Simulation summary

| Compound | Space group | Case | lab value | Theory | Remark | Result |
|---|---|---|---|---|---|---|
| monoclinic Ta5Ru(110) surface | C2/m | 9.2 Å thick film | - | SCAN+rVV10 | doubtful: it includes the strain energy of another functional's geometry | surface energy 3.23 J/m2 |
| nickel selenide | - | (0001) slab, around 8 angstroms thick, outermost selenium swapped out for sulfur | - | DFT-HSE06 | - | theoretical band gap 0.00 eV |
| tetragonal RhNi3Al4 | P4/mmm | Pt_Rh center, 1 in every 4 substituted | - | DFT-PBEsol | - | substitution energy 0.26 eV |
| monoclinic MgCd2ZnS3Te | Pm | - | - | DFT-PBEsol | - | mean distance from Cd to its 4 nearest neighbours 2.560 Å; mean distance from Mg to its 4 nearest neighbours 2.549 Å |
| monoclinic In4AsSb3(010) surface | C2/m | 6.2 Å thick film | - | DFT-r2SCAN | - | surface energy 0.55 J/m2 |
| hexagonal magnesium oxide(11-20) surface | P63mc | 8.1 Å thick film | MgO (Fm-3m): mean surface energy = 1 J/m² (298 K, in vacuum) | HSE03 | doubtful: it includes the strain energy of another functional's geometry | surface energy 1.42 J/m2 |
| tetragonal Y4AgZn(110) surface | P4/mmm | 7.5 Å thick film | - | r²SCAN+D3(BJ)-ATM | - | theoretical band gap 0.00 eV |
| monoclinic InGa2AlAs4 | Pm | neutral In_Ga center (site 1 of 2), periodic cell with 32 atoms | - | HSE06@PBE | - | theoretical widest gap near the Fermi level 1.049 eV; theoretical gap between filled and empty levels 1.049 eV |
| rhombohedral AlB6N4P3 | R3m | Ge_B center (site 2 of 6), dopant: Ge, 5.56% | - | DFT-r2SCAN | - | theoretical gap between filled and empty levels 0.000 eV |
| monoclinic CoVO4(001) surface | C2/m | 11.8 Å thick film | - | DFT-HSE06 | - | theoretical smallest direct gap 2.614 eV |
| rhombohedral BaNiCu2 | R3m | - | - | DFT-PBEsol | - | energy of formation -0.01 eV/atom |
| orthorhombic Sc5Sb2As2S | Imm2 | - | - | DFT-PBEsol | - | volume 21.2 Å³/atom |
| Sc2HfRu3 | P-3m1 | neutral Ru-on-Hf antisite, 36-atom cell | - | DFT-r2SCAN | - | mean outward shift of the defect site's first shell of neighbours -0.071 Å; largest shift of a host atom 0.092 Å |
| trigonal Mn2Ga2S5 | P-3m1 | neutral V_Ga center, periodic cell with 36 atoms | - | r²SCAN+rVV10 | not the ground state | theoretical gap between filled and empty levels 0.000 eV |
| triclinic Cd2Zn4STe5 | P1 | neutral V_Cd center (next to 1 S and 3 Te), periodic cell with 24 atoms | - | DFT-PBEsol | - | theoretical widest gap near the Fermi level 0.966 eV; theoretical gap between filled and empty levels 0.000 eV |
| triclinic HfZr2TiS8 | P1 | Br_S center (site 8 of 8), 1 in every 16 substituted | - | DFT (LDA) | doubtful: it includes the strain energy of another functional's geometry | substitution energy -0.22 eV |